When Cu$_3$FeSe$_4$ (space group P$\bar{4}$3m, No. 215) is calculated with r2SCAN meta-GGA, the E$_{form}$ is -0.29 eV/atom. When Na2ZnFeF6 (space group Amm2) (2 + 2 superlattice) is calculated with HSE06 hybrid DFT, the largest local spin magnetic moment μ$_{spin}$ is 3.730 μB. When Mg$_4$Y$_6$AlZn (space group P2/m, No. 10) (1:1 superlattice) is calculated with SevenNet-l3i5 (machine-learned potential), the Hill-averaged shear modulus G$_H$ is 17.48 GPa, the Young's modulus (Voigt–Reuss–Hill average) is 46.66 GPa, the Hill-averaged Poisson ratio is 0.335, the polycrystalline longitudinal sound velocity is 4.258 km/s, the S-wave velocity of the polycrystalline material is 2.122 km/s and the Debye characteristic temperature from elastic data is 240.0 K. When a sheet of In$_2$SeS (bilayer, parallel stacking, S over In) is calculated with r2SCAN+D3(BJ) (remark: doubtful), the electron affinity (EA) is 4.34 eV. When PdPt2NiGe2 (space group P3m1) is calculated with WC, the density of electronic states g(E) within roughly 0.4 eV on either side of the Fermi level is 0.356 states/eV per atom. We ran GGA-PBEsol on YAgGe (space group P6$_3$/mmc, No. 194) and found that its atomic volume is 20.6 Å³/atom. We ran GGA-PBEsol on W$_2$CoNi (space group I4/mmm, No. 139) and found that its density is 15.68 g cm⁻³, its average distance from each atom to its closest neighbor is 2.624 angstrom, its lattice parameter along the a axis is 3.734 angstrom, its c lattice constant is 7.372 angstrom and its average bond length from W to its 12 closest atoms is 2.629 angstrom. We ran r2SCAN meta-GGA on Mg$_2$Cd$_2$Hg$_2$S$_4$TeSe (space group Cm, No. 8) (2:2 superlattice) and found that its atomic volume is 26.8 Å³/atom. When TiTaCu (space group P4/nmm, No. 129) is calculated with SevenNet-l3i5 (machine-learned potential), the c$_{44}$ is 51.44 GPa, the highest Γ-point phonon frequency of the simulation cell is 252.4 1/cm, the Hill-averaged Poisson ratio is 0.406, the polycrystalline longitudinal sound velocity is 4.583 km/s, the S-wave velocity of the polycrystalline material is 1.826 km/s and the Debye characteristic temperature from elastic data is 244.8 K. We ran GGA-PBEsol on Cs3Rb3TeSe5 (space group P31m) (1 + 1 superlattice) and found that its calculated band gap is 0.55 eV. When MgCdTe$_2$ (space group Pmmn, No. 59) (4:4 superlattice) is calculated with MACE-MPA-0 (machine-learned potential), the atomic volume is 28.0 Å³/atom. When RbAuC$_2$ (space group P4$_2$/mmc, No. 131) is calculated with GGA-PBEsol, the electron effective mass m* is 0.31 m₀.